Simulation summary

Formula, Space group, Functional, Result
Sr3Ir4Ge4, "I-43m, #217", DFT (r2SCAN), reflectance (450 nm) 33 %; reflectance (550 nm) 41 %; reflectance (633 nm) 40 %; reflectance (650 nm) 41 %
Sr12Ti8O27, P-1, r²SCAN+U, elastic constant (C11) 249 GPa; elastic constant (C12) 81.4 GPa; elastic constant (C13) 83.2 GPa; elastic constant (C22) 241 GPa; elastic constant (C23) 78.5 GPa; elastic constant (C33) 247 GPa
C11H11ClN4O2, "Cc, #9", r²SCAN+rVV10, hole mass (along b) 1.1 m_e; hole mass (at 6° from a) 39 m_e
orthorhombic LaScO3, Pnma, DFT (r2SCAN), bulk modulus 167 GPa
La6SbAs3S2, "C2/m, #12", r²SCAN+rVV10, interband ε2 (0.5 eV) 3.3; interband ε2 (0.75 eV) 1.1; interband ε2 (1 eV) 0.77; interband ε2 (1.25 eV) 0.98; interband ε2 (1.5 eV) 1.9; interband ε2 (2 eV) 4.8
La8Al, I4/mmm, DFT (r2SCAN), interband ε2 (3 eV) 8.0; interband ε2 (5 eV) 4.3
C12H10N2O4S, P-1, r²SCAN+rVV10 shifted to the HSE06 gap, onset of direct absorption at 1 per μm 3.14 eV; theoretical onset above band gap 0.08 eV; onset of direct absorption at 10 per μm 3.27 eV; direct absorption at 589 nm 0.00 per μm; efficiency of an ideal solar cell 0.5 μm thick by direct absorption 3.0 %
K2Sr3Mn2(P2O7)3, "P21, #4", r²SCAN+U, net moment 0.0 μB/atom
La2AgAl6Si4, R-3m, DFT (r2SCAN), reflectance (450 nm) 49 %; reflectance (550 nm) 48 %; reflectance (633 nm) 49 %; reflectance (650 nm) 50 %
LiPdRhF6, "P-31c, #163", DFT (r2SCAN), distance to the next valence band of its spin 0.00 eV
Ca5In2Bi6, "Pbam, #55", r²SCAN+rVV10, states at the Fermi level 0.17 per eV per atom
KGeWO5, "C2/c, #15", r²SCAN+U, electron mass (along c) 0.79 m_e; electron mass (along b) 5.4 m_e; electron mass (normal to the bc plane) 9.6 m_e